Calculated properties

Ba$_{6}$Bi$_{2}$PSe in P2$_{1}$/c, monoclinic; r2SCAN+rVV10; N(E$_{F}$) including spin-orbit coupling: 0.36 per eV per atom
Ac$_{3}$Al$_{4}$Si$_{6}$ in P$\bar{3}$m1, trigonal; DFT-r2SCAN; N(E$_{F}$) including spin-orbit coupling: 0.33 per eV per atom
Al$_{4}$Au$_{3}$GaSr$_{2}$ in P$\bar{4}$m2, tetragonal; DFT-r2SCAN; N(E$_{F}$) including spin-orbit coupling: 0.43 per eV per atom
AuCa$_{4}$Pd in C2/c, monoclinic; DFT-r2SCAN; N(E$_{F}$) including spin-orbit coupling: 0.54 per eV per atom
GeIrY in P4/nmm, tetragonal; DFT-r2SCAN; N(E$_{F}$) including spin-orbit coupling: 0.38 per eV per atom
Ba$_{2}$IrO$_{6}$Sc in Fm$\bar{3}$m, cubic; DFT-r2SCAN; N(E$_{F}$) including spin-orbit coupling: 0.26 per eV per atom
IMg$_{2}$Na$_{2}$O$_{6}$ in C2/m, monoclinic; DFT-r2SCAN; N(E$_{F}$) including spin-orbit coupling: 0.03 per eV per atom
K2Cu2CrTe4 in C2/m; r2SCAN+rVV10; N(E$_{F}$) including spin-orbit coupling: 0.28 per eV per atom